Computed values

CN [#58], -0.5% uniaxial strain along [010] by optB88-vdW -> calculated band gap 3.90 eV
Na2MgZrSe4 [#10] by HSE06 -> calculated band gap 1.47 eV